Computed values

Formula	Space group	System	lab value	Theory	Theoretical smallest direct gap [eV]
rhombohedral Te2Se	R3m	(0001)-plane biaxial strain: -2%	-	r2SCAN0	1.692
rhombohedral Sr2SeTe	R3m	-	-	TASK	3.828
LiNbO3-type ZnSnO3	R3c	-	band gap = 3.4 eV	DFT-HSE06	3.147
trigonal RbCdTlCl6	P312	-	-	GW (G₀W₀@HSE06)	5.310
rock-salt MgSe	Fm-3m	-2% uniaxial strain along [111]	unstrained MgSe (zinc blende, F-43m): band gap = 4.05 eV (300 K)	GLLB-SC	4.442
tetragonal Al3P2Bi	P-4m2	-	-	DFT-r2SCAN	0.514
orthorhombic Ca3PI3	Pmm2	-	-	B1WC	3.084
trigonal SnAs2O6F2	P-3m1	-	-	GAM	2.301
zinc-blende ZnS	-	-	band gap = 3.54 eV (zincblende, 300 K, direct)	DFT-HSE06	3.397
monoclinic HfSnS2Se2	Cm	-	-	HSE06+D3(BJ)	1.029
InAlN2	P3m1	at 2 GPa	Al0.5In0.5N (alloy, wurtzite, P63mc): optical gap = 2.56 eV (film, sputtered on sapphire, degenerate n-type 10^20-10^21 cm-3, Burstein-Moss shifted)	OFR2	0.984
L-Mg2NF	-	20 GPa	-	DSH	5.471
LaLuCu2O2Te2	P4mm	-	-	DFT-r2SCAN	1.584
orthorhombic RbAuS2	Pmmm	-	-	PBE0	2.731
rhombohedral AuScS2	R-3m	-	-	WC	1.680
rhombohedral KClF6	R-3	+1.5% uniaxial deformation along [11-20]	-	DFT-HSE06	4.459